With r2SCAN meta-GGA, we obtain for Cl_i at the GaP/Si(001) heterointerface (1.69×10¹⁴ cm⁻²) an energy of the interstitial configuration in the interior of silicon, measured from the primary interface site of 0.04 eV, an energy of an interstitial at the interface relative to the main interface site of 0.00 eV and an energy of an interstitial in GaP away from the interface, relative to the main interface site of 0.71 eV.

Calculations on In_Ga at the Pd(001)/GaAs(001) interface (1.56×10¹⁴ cm⁻²) with r2SCAN meta-GGA (remark: an idealized interface; this method failed its lab check on Si and Ge) yield an energy at the Ga site in bulk GaAs relative to the main interface site of 0.09 eV, a relative energy ΔE (substituting for Ga in GaAs atomic layer 7, main interface site = 0) of 0.07 eV, an E_rel (replacing Ga, GaAs atomic layer 3, ref. main interface site) of 0.00 eV and an E(Ga site, 1st atomic layer of GaAs) − E(main interface site) of 0.14 eV.

Calculations on H as an interstitial at the interface of NiGe(212) on Ge(001) (1.55×10¹⁴ per cm²) with r2SCAN meta-GGA (remark: the contact is strongly strained; an idealized interface; this method failed its lab check) yield an energy of the interstitial configuration in the interior of germanium, measured from the primary interface site of 1.48 eV, an energy of an interstitial at the interface relative to the main interface site of 0.00 eV and an energy of an interstitial in NiGe away from the interface, relative to the main interface site of 0.59 eV.

With r2SCAN meta-GGA, we obtain for H_i at the GeO2/Ge(001) heterointerface (1.55×10¹⁴ cm⁻²) (remark: a nearly equal site gives another shift; energies inside the insulator are largely the cost of charging the slab; an idealized interface; this method failed its lab check) an energy of the interstitial configuration in the interior of germanium, measured from the primary interface site of 0.95 eV, an energy of an interstitial at the interface relative to the main interface site of 0.00 eV and an energy of an interstitial in GeO2 away from the interface, relative to the main interface site of 0.67 eV.

Calculations on Al_Si substitutional impurity at the MoSi2(110)∥Si(111) interface (1.95×10¹⁴ cm⁻²) with r2SCAN meta-GGA (remark: the contact is strongly strained; an idealized interface; this method failed its lab check) yield a relative energy when substituting for Si in the bulk-like region of Si (main interface site = 0) of 1.09 eV, an E(Si site, 6th atomic layer of Si) − E(main interface site) of 1.02 eV, a relative energy (Si site in the 3rd Si atomic layer vs. main interface site) of 0.84 eV, a relative energy E_rel on a lattice site in the 1st atomic plane of Si (main interface site taken as zero) of 0.69 eV, an E(Si site, 1st atomic layer of MoSi2) − E(main interface site) of 0.00 eV and a dopant energy on the Si lattice site in the second MoSi2 atomic layer from the interface, relative to the primary interface site of 0.15 eV.

Calculations on N in place of Si at the interface of PtSi(110) on Si(111) (1.3×10¹⁴ per cm²) with r2SCAN meta-GGA (remark: another sort of site lies lower; an idealized interface; this method failed its lab check) yield an energy of the interstitial configuration in the interior of silicon, measured from the primary interface site of 1.28 eV, a relative energy when substituting for Si in the bulk-like region of Si (main interface site = 0) of 1.54 eV, an E(Si site, 6th atomic layer of Si) − E(main interface site) of 1.55 eV, a relative energy (Si site in the 3rd Si atomic layer vs. main interface site) of 1.41 eV, a dopant energy on the Si lattice site in the second Si atomic layer from the interface, relative to the primary interface site of 0.22 eV and a relative energy E_rel on a lattice site in the 1st atomic plane of Si (main interface site taken as zero) of 0.61 eV.

With r2SCAN meta-GGA, we obtain for P in place of Ge at the interface of PdGe(001) on Ge(111) (1.2×10¹⁴ per cm²) (remark: an idealized interface; this method failed its lab check) a relative energy when substituting for Ge in the bulk-like region of Ge (main interface site = 0) of 1.20 eV, an E(Ge site, 6th atomic layer of Ge) − E(main interface site) of 1.03 eV, a relative energy (Ge site in the 3rd Ge atomic layer vs. main interface site) of 0.77 eV, a relative energy E_rel on a lattice site in the 1st atomic plane of Ge (main interface site taken as zero) of 0.38 eV, an E(Ge site, 1st atomic layer of PdGe) − E(main interface site) of 0.00 eV and an energy at the Ge site in bulk PdGe relative to the main interface site of 0.73 eV.

Calculations on Mo-for-Ti substitution at the TiSi/Si interface, TiSi(010) ∥ Si(110) (1.59×10¹⁴ cm⁻²) with HSE06 hybrid DFT (remark: the contact is strongly strained; an idealized interface; the same calculation in r2SCAN failed its lab check) yield a dopant energy on the Ti lattice site in the second TiSi atomic layer from the interface, relative to the primary interface site of 0.00 eV, an E_rel (replacing Ti, TiSi atomic layer 3, ref. main interface site) of 0.17 eV and an energy at the Ti site in bulk TiSi relative to the main interface site of 0.38 eV.

With r2SCAN meta-GGA, we obtain for Ga in place of Si at the interface of SiO2 on Si(110), abrupt model (1.59×10¹⁴ per cm²) (remark: energies inside the insulator are largely the cost of charging the slab; an idealized interface; this method failed its lab check) an energy of an interstitial in SiO2 away from the interface, relative to the main interface site of 1.91 eV.

With HSE06 hybrid DFT, we obtain for tungsten impurity on the Ti site at the C49 TiSi2(010)/Si(001) interface (1.69×10¹⁴ cm⁻²) (remark: the contact is strongly strained; an idealized interface; the same calculation in r2SCAN failed its lab check) a substitutional impurity energy on the Ti site in the second atomic layer of C49-TiSi2, relative to the main interface site of 0.00 eV and a relative energy of a dopant substituting for Ti in bulk C49-TiSi2 (main interface site = 0) of 0.93 eV.

With HSE06 hybrid DFT, we obtain for S occupying the Si site at the SiO2/Si(111) boundary, abrupt model (1.95×10¹⁴ cm⁻²) (remark: another sort of site lies lower; energies inside the oxide are probably several eV too high; a lone dopant may differ; an idealized interface; this method failed its lab check) a relative energy when substituting for Si in the bulk-like region of Si (main interface site = 0) of 0.62 eV, a dopant energy on the Si lattice site in the second Si atomic layer from the interface, relative to the primary interface site of 0.00 eV, a relative total energy with the impurity replacing an interfacial O atom, main interface site as zero of -1.69 eV and an energy at the Si site in bulk SiO2 relative to the main interface site of 8.10 eV.

Calculations on interstitial H at the C54-TiSi2(311)/Si(111) interface (1.3×10¹⁴ cm⁻²) with r2SCAN meta-GGA (remark: the contact is strongly strained; an idealized interface; this method failed its lab check) yield an energy of the interstitial configuration in the interior of silicon, measured from the primary interface site of 1.42 eV, an energy of an interstitial at the interface relative to the main interface site of 0.00 eV and a relative energy of the interstitial in the interior of C54-TiSi2 (main interface site = 0) of 0.26 eV.

Calculations on B-for-Si substitution at the graded interface of SiO2 with (111)-oriented Si (1.95×10¹⁴ cm⁻²) with r2SCAN meta-GGA (remark: a nearly equal site gives another shift; energies inside the insulator are largely the cost of charging the slab; an idealized interface; this method failed its lab check) yield an energy at the O site in bulk SiO2 relative to the main interface site of 2.43 eV.

With HSE06 hybrid DFT, we obtain for Al-doped CoSi2/Si(001) interface with a half-filled Co plane (Al on Si site) (1.69×10¹⁴ cm⁻²) (remark: the contact is strongly strained; an idealized interface; the same calculation in r2SCAN failed its lab check) a relative energy when substituting for Si in the bulk-like region of Si (main interface site = 0) of 1.39 eV, a relative energy (Si site in the 3rd Si atomic layer vs. main interface site) of 1.05 eV, a dopant energy on the Si lattice site in the second CoSi2 atomic layer from the interface, relative to the primary interface site of 0.00 eV and an energy at the Si site in bulk CoSi2 relative to the main interface site of 0.28 eV.

With r2SCAN meta-GGA, we obtain for Te in place of Ge or Si at the interface of Si0.5Ge0.5 on Ge(001) (1.55×10¹⁴ per cm²) (remark: the alloy is an ordered stand-in) an energy at the Ge site in bulk Si0.5Ge0.5 relative to the main interface site of -0.07 eV.

With r2SCAN meta-GGA, we obtain for F as an interstitial at the interface of TiGe2(010) on Ge(001) (1.24×10¹⁴ per cm²) (remark: another sort of site lies lower; the contact is strongly strained; an idealized interface; this method failed its lab check) an energy of the interstitial configuration in the interior of germanium, measured from the primary interface site of 1.59 eV, an E(Ge site, 1st atomic layer of TiGe2) − E(main interface site) of -0.59 eV, an energy of an interstitial at the interface relative to the main interface site of 0.00 eV, an energy of an interstitial in TiGe2 away from the interface, relative to the main interface site of 1.35 eV and an energy at the Ge site in bulk TiGe2 relative to the main interface site of 1.19 eV.